Simulation summary

clean Ge(100)-p(2×2) surface with asymmetric dimers, C atom (in C2H6N; bonded to 3 H and N; one of 2 alike) of reacted Ta(NMe2)5 (split into C8H24N4Ta (on Ge) and C2H6N (on Ge)), coverage 0.78 × 10¹⁴ cm⁻² | r²SCAN ΔSCF on r²SCAN+rVV10 geometries (remark: its lab check passed, but had no case like this; other products may be lower) | C 1s core-level binding energy (CLBE, from the surface's pre-adsorption vacuum level, aligned to one measured peak) 289.98 eV
clean GaSb(110) surface, reaction H2O(g) → OH* + H* (dissociative adsorption; OH goes to the Ga atom and H to the Sb atom) at two bonded surface atoms (bare Ga and bare Sb), in-plane supercell area 1.58 nm² | transition-state theory on ωB97M-V//r²SCAN+rVV10 (remark: r2SCAN+rVV10 missed its lab check on barriers) | log10(rate/s⁻¹) per free site from the gas at 1 Torr, 400 °C -3.5 | log10(rate/s⁻¹) per free site from the gas at 1 Torr, 550 °C -2.3 | log10(rate/s⁻¹) per free site from the gas at 1 Torr, 700 °C -1.4 | log10 of the rate constant in s⁻¹ from the adsorbed state at 400 °C 1.3 | log10 of the rate constant in s⁻¹ from the adsorbed state at 550 °C 3.4 | log10 of the rate constant in s⁻¹ from the adsorbed state at 700 °C 4.9
anatase titanium(IV) oxide, copper on the titanium site, N↑ − N↓ equivalent to 4 μB at q = +1 and 3 μB at q = 0 | DFT-r2SCAN (remark: the same atoms are lower as another defect; the host also self-traps holes; such energies were too low in their lab check) | vertical photoionisation energy for hole release from charge state +1 0.98 eV
nickel monoaluminide in Pm$\bar{3}$m, substitutional Fe on the Ni sublattice at an anti-phase boundary on (112), rigid-body shift (1/2)[11$\bar{1}$] | PBEsol on r²SCAN geometries (remark: not checked against measurements; this method finds another magnetic state) | segregation energy at the site closest to the fault plane (negative = bound) 0.171 eV
a-Si:H with C_H = 10 at.% (simulation cell: H$_{12}$Si$_{108}$), reaction Si-H + H2S → Si-SH + H2 of one molecule with one Si-H bond, one 1.5-Å bond chosen because its product lies low, the Si under attack bonded to 1 H and 3 Si, the departing H to 1 Si | transition-state theory on r²SCAN+rVV10 (remark: not checked against measurements; a learned potential made the glass; other bonds change too; includes the molecule's move from another atom, where it may react more easily; no tunnelling or back reaction) | log10 of the frequency factor in s⁻¹ at 25 °C, zero-point term included 14.4 | log10(k/s⁻¹) at 400 °C, with the molecule already next to the bond 0.1 | log10 of the frequency factor in s⁻¹ at 400 °C, zero-point term included 13.6 | log10(k/s⁻¹) at 900 °C, with the molecule already next to the bond 5.6 | log10 of the frequency factor in s⁻¹ at 900 °C, zero-point term included 13.4
bare C54-TiSi2(001), intact adsorbed dicobalt hexacarbonyl tert-butylacetylene, coverage 0.64 per nm² | r²SCAN on r²SCAN+rVV10 geometries (remark: the thin slab distorts; the surface is metastable, as it has a lower form; partly dissociated, with a bond stretched by over 18%) | Φ_(surface+adsorbate) 4.51 eV
(110)-oriented ZnF$_{2}$ surface, reaction Zn(CH3COO)* + F* + CH3COOH(g) → Zn(CH3COO)2* + HF(g) at a top Zn atom (originally bonded to 5 F), 1.65 nm² slab cell | HSE06-D3(BJ)//r²SCAN+rVV10 (remark: not checked against measurements; a state may be metastable) | ΔE$_{rxn}$ for the ligand-uptake step -0.20 eV
gaseous GaCl2(dmp), name: dichloro(3-dimethylaminopropyl)gallium | G0W0@ωB97X-D3(BJ)//ωB97X-D3(BJ) (remark: not checked against measurements) | E$_{B}$ of occupied level 14 (numbered from the HOMO, degenerate levels grouped) 16.6 eV | E$_{B}$ of occupied level 15 (numbered from the HOMO, degenerate levels grouped) 17.6 eV | E$_{B}$ of occupied level 16 (numbered from the HOMO, degenerate levels grouped) 19.6 eV | E$_{B}$ of occupied level 17 (numbered from the HOMO, degenerate levels grouped) 21.2 eV | E$_{B}$ of occupied level 18 (numbered from the HOMO, degenerate levels grouped) 22.8 eV | E$_{B}$ of occupied level 19 (numbered from the HOMO, degenerate levels grouped) 23.7 eV
molybdenum monophosphide in P$\bar{6}$m2, Ta dissolved, Δμ$_{i}$ ≤ 0 and vacancy E$_{f}$ ≥ 0 as the only bounds on the rich limits, no limits from other compounds | PBEsol on r²SCAN geometries (remark: the same calculation in r2SCAN missed its lab check; this route is in doubt) | equilibrium E$_{a}$ for Mo-vacancy-assisted diffusion from the ground-state site, Mo-rich 6.60 eV | equilibrium activation energy for diffusion by the Mo vacancy mechanism, relative to its most stable site (P-rich limit) 5.07 eV
protonolysis reaction SiHI$_{2}$OH(g) + H$_{2}$O(g) → SiI$_{2}$(OH)$_{2}$(g) + H$_{2}$(g) | CCSD(T)//ωB97X-D3(BJ) | Δ$_{r}$H(298 K) -96.1 kJ/mol
cubic diamond (carbon), germanium substitutional adjacent to a boron substitutional, charge 0, spin 1/2, about C3v symmetry, nucleus: C with 4 C at 1.53 to 1.55 Å, 2.29 Å from the atom with the most spin, mean of 3 alike | DFT-HSE06 | smallest-magnitude principal value of the ¹³C hyperfine tensor 19.4 MHz | intermediate-magnitude principal value of the ¹³C hyperfine tensor 19.6 MHz | ¹³C hyperfine principal value A$_{zz}$ (largest in magnitude) 36.7 MHz | part of the ¹³C hyperfine constant a$_{iso}$ due to core-electron spin polarization -5.56 MHz
magnesium monoxide, scandium on the magnesium site adjacent to gallium on the magnesium site, charge +1, spin 1/2, about C2v symmetry, nucleus: Mg with 6 O at 2.08 to 2.11 Å, 4.13 Å from the atom with the most spin, mean of 2 alike | PBEsol on HSE06 geometries (remark: this charge is never the stable one) | e²qQ/h for ²⁵Mg 0.81 MHz | N↑ − N↓ in the atom's Voronoi cell 0.008 electrons